Simulation summary

We ran DFT (PBEsol) on Sb2POI [P4/nmm] and found that its volume is 25.5 Å³/atom.
When Sr4SiIBr3 [P-43m] is calculated with rSCAN, the electron effective mass is 0.18 m_e.
We ran r²SCAN+D3(BJ) on MgTiS3 [P4mm] and found that its density is 2.287 g/cm³, its mean distance to the nearest neighbour is 2.316 Å, its lattice constant a is 4.687 Å, its lattice constant c is 5.565 Å and its mean distance from the S site to its first shell of neighbours is 2.421 Å.
When SnPb4SeTe4 [R3m] is calculated with LAK (remark: doubtful), the hole mass (harmonic mean over directions) is 0.110 m_e.
When Ir2Co3Si10 [R-3m] is calculated with DFT (PBEsol), the formation energy is -0.56 eV/atom.
We ran DFT (PBE) on a sheet of diantimony trisulfide (under an in-plane biaxial strain of +1.6%) (remark: doubtful) and found that its hole mass (harmonic mean over directions) is 0.486 m_e.
When MgMn6Sn6 [P6/mmm] is calculated with DFT-LDA (remark: doubtful: it includes the strain energy of another functional's geometry), the formation energy is 0.09 eV/atom.
When ordered CuIn0.5Ga0.5O2 [C2/m] (under 2.5 GPa pressure) is calculated with mBJ, the electron effective mass is 0.56 m_e.
When CrZn3As2Cl2 [Cmm2] is calculated with DFT (PBEsol), the lattice constant a is 8.017 Å, the lattice constant b is 8.839 Å, the lattice constant c is 4.430 Å, the density is 4.961 g/cm³, the mean distance to the nearest neighbour is 2.427 Å and the shortest distance from Cr to its first shell of neighbours is 2.438 Å.
When TiMoCr2C2 [P4mm] is calculated with SevenNet-0 (machine-learned potential), the formation energy is -0.39 eV/atom.
When Co4NiIrCu2 [P2/m] is calculated with DFT (PBEsol), the formation energy is 0.14 eV/atom.
We ran PET-MAD-S 1.6 (machine-learned potential) on ordered GaP0.5As0.5 [P3m1] (biaxially strained by +3% in the (0001) plane) and found that its volume is 22.5 Å³/atom.